Computed values

We ran LAK on r2SCAN geometries on the 12 In atoms in non-crystalline In-Ga oxide of metal composition In:Ga = 1:5 (defect-free, melt-quenched sample 7) (remark: such values missed their lab check, which had only other elements; a learned potential made the glass) and found that its mean absolute ¹¹⁵In NQCC (C_Q) over all In nuclei is 206 MHz, its mean absolute ¹¹⁵In C_Q of the 4 InO5 sites is 196 MHz and its mean absolute ¹¹⁵In C_Q of the 6 InO6 sites is 178 MHz.